Simulation summary

cubic lead zirconate in Pm-3m, started as Pm-3m
functional: DFT (PBEsol)
remark: doubtful: it includes the strain energy of another functional's geometry
energy relative to the I4/m structure: -11.20 meV/atom